Relaxed structures from a DFT study of the etch step (*O)3SiF + HF(g) + NH3(g) → (*O)2SiF2 + *OH + NH3(g) (HF breaking the Si-O back bond, with NH3 as the proton's relay) on amorphous SiO2 with 4.1 OH per nm²

They can include metastable forms and reference structures, such as a clean host or a free molecule. Learned potentials proposed many of the starting structures, and made any amorphous part.

A slab (F2H15NO59Si29), relaxed in r2SCAN+rVV10 with the first 34 atoms held:
106
Lattice="12.0481 0 0 -0.1842 12.0409 0 0 0 25" pbc="T T F"
H 6.495 8.504 6
H 1.397 2.37 6.221
H 5.891 4.253 6.189
H 11.44 11.547 6.235
O 0.269 11.591 6.618
O 0.771 2.226 6.933
O 8.161 3.645 7.092
H 10.633 4.226 7.212
Si 6.606 3.958 7.436
Si 6.571 8.685 7.449
Si 0.771 0.764 7.654
O 7.192 10.182 7.744
H 2.94 4.14 7.884
Si 9.444 3.98 8.027
O 5.941 2.668 8.148
O 7.549 7.546 8.092
O 5.076 8.57 8.086
O 2.237 0.405 8.21
O 6.488 5.182 8.481
O 9.145 0.083 8.704
O 11.695 0.874 8.784
O 9.067 5.368 8.81
O 3.884 10.753 8.875
O 9.703 2.679 8.951
Si 7.654 6.183 8.968
Si 7.948 10.878 9.001
Si 3.326 0.06 9.347
Si 10.2 1.178 9.301
Si 4.285 9.267 9.312
O 8.806 9.659 9.647
O 2.968 8.441 9.835
O 6.863 11.426 10.101
O 5.329 9.28 10.562
O 2.308 11.819 10.685
Si 3.002 4.296 9.331
O 3.001 5.892 9.462
O 4.473 1.165 9.663
Si 5.36 2.521 9.666
O 4.371 3.747 9.985
O 1.793 3.599 10.159
O 7.33 6.418 10.541
Si 2.849 7.022 10.574
O 6.528 2.657 10.8
O 10.343 1.085 10.902
Si 9.198 9.478 11.217
O 1.409 6.795 11.289
O 10.689 9.992 11.487
O 11.729 3.251 11.575
O 4.134 7.03 11.578
Si 1.295 3.307 11.676
O 8.999 7.966 11.728
Si 7.107 11.493 11.704
O 9.053 3.177 11.787
Si 10.452 2.335 11.936
Si 4.96 8.403 11.911
O 7.942 0.878 12.011
Si 7.608 2.451 11.992
Si 7.656 7.084 11.972
Si 2.016 0.289 12.138
O 8.19 10.377 12.104
O 1.971 1.922 12.218
O 0.335 11.8 12.343
O 6.406 8 12.489
O 1.68 4.572 12.65
Si 1.174 6.119 12.749
O 5.867 11.325 12.733
O 3.967 9.26 12.85
Si 11.458 10.569 12.785
O 7.93 6.053 13.186
O 11.694 6.16 13.329
O 0.302 9.313 13.284
O 2.76 11.623 13.268
O 10.711 1.783 13.421
O 7.127 2.769 13.511
O 1.958 7.152 13.741
O 10.436 11.183 13.895
Si 3.368 10.281 13.955
Si 1.187 8.467 14.347
Si 5.936 11.302 14.384
Si 10.307 0.64 14.498
O 8.705 0.819 14.704
Si 8.196 6.473 14.75
H 8.022 10.551 14.669
Si 7.415 1.808 14.809
Si 11.2 6.648 14.806
O 9.689 7.147 14.801
O 6.186 0.77 14.935
O 2.293 9.497 14.889
O 7.118 10.306 14.898
O 4.565 10.688 14.941
H 7.075 8.434 15.096
O 7.119 7.498 15.346
O 0.116 7.825 15.39
H 7.828 4.335 15.709
O 8.3 5.201 15.727
F 11.361 5.413 15.794
O 11.087 0.802 15.884
O 7.543 2.765 16.097
H 10.619 1.328 16.569
H 8.294 2.5 16.721
H 9.264 5.039 17.245
F 9.552 2.239 17.495
H 9.771 3.492 17.829
H 10.794 4.936 17.872
N 9.84 4.616 17.994
H 9.493 4.884 18.906

A slab (FH11O59Si29), relaxed in r2SCAN+rVV10 with the first 34 atoms held:
100
Lattice="12.0481 0 0 -0.1842 12.0409 0 0 0 25" pbc="T T F"
H 6.495 8.504 6
H 1.397 2.37 6.221
H 5.891 4.253 6.189
H 11.44 11.547 6.235
O 0.269 11.591 6.618
O 0.771 2.226 6.933
O 8.161 3.645 7.092
H 10.633 4.226 7.212
Si 6.606 3.958 7.436
Si 6.571 8.685 7.449
Si 0.771 0.764 7.654
O 7.192 10.182 7.744
H 2.94 4.14 7.884
Si 9.444 3.98 8.027
O 5.941 2.668 8.148
O 7.549 7.546 8.092
O 5.076 8.57 8.086
O 2.237 0.405 8.21
O 6.488 5.182 8.481
O 9.145 0.083 8.704
O 11.695 0.874 8.784
O 9.067 5.368 8.81
O 3.884 10.753 8.875
O 9.703 2.679 8.951
Si 7.654 6.183 8.968
Si 7.948 10.878 9.001
Si 3.326 0.06 9.347
Si 10.2 1.178 9.301
Si 4.285 9.267 9.312
O 8.806 9.659 9.647
O 2.968 8.441 9.835
O 6.863 11.426 10.101
O 5.329 9.28 10.562
O 2.308 11.819 10.685
Si 3.013 4.296 9.329
O 3.01 5.892 9.454
O 4.471 1.164 9.66
Si 5.362 2.516 9.668
O 4.384 3.749 9.987
O 1.806 3.59 10.153
O 7.32 6.432 10.531
Si 2.852 7.018 10.57
O 6.52 2.617 10.818
O 10.332 1.091 10.903
Si 9.202 9.472 11.213
O 1.409 6.784 11.276
O 11.728 3.264 11.544
O 10.683 10.009 11.496
O 4.14 7.022 11.569
Si 1.297 3.308 11.669
O 9.005 7.963 11.719
Si 7.103 11.48 11.702
O 9.032 3.175 11.769
Si 10.446 2.362 11.912
Si 4.964 8.394 11.909
Si 7.603 2.436 12.013
Si 7.662 7.078 11.968
Si 2.011 0.282 12.143
O 7.933 0.856 12.08
O 8.186 10.364 12.103
O 1.957 1.916 12.217
O 0.329 11.8 12.375
O 6.411 7.993 12.495
O 1.687 4.57 12.641
Si 1.17 6.118 12.742
O 5.854 11.274 12.708
O 3.96 9.242 12.846
Si 11.424 10.586 12.811
O 7.952 6.018 13.136
O 11.7 6.141 13.326
O 2.765 11.613 13.265
O 10.702 1.832 13.404
O 0.232 9.329 13.35
O 7.135 2.769 13.537
O 1.947 7.174 13.716
O 10.355 11.232 13.876
Si 3.359 10.261 13.952
Si 1.154 8.457 14.365
H 7.999 10.291 14.408
Si 5.956 11.21 14.353
Si 10.325 0.698 14.487
Si 8.251 6.314 14.728
Si 7.376 1.816 14.84
Si 11.212 6.579 14.832
O 9.698 7.076 14.788
O 7.139 10.209 14.839
O 6.253 0.67 14.914
O 8.786 1.011 14.895
O 2.273 9.493 14.883
O 4.57 10.65 14.934
H 7.018 8.168 15.164
O 7.109 7.234 15.393
O 0.116 7.777 15.407
O 8.483 4.953 15.527
O 11.302 0.772 15.769
H 7.799 4.344 15.842
F 11.412 5.333 15.774
O 7.156 2.782 16.131
H 11.368 1.603 16.245
H 6.922 2.371 16.965
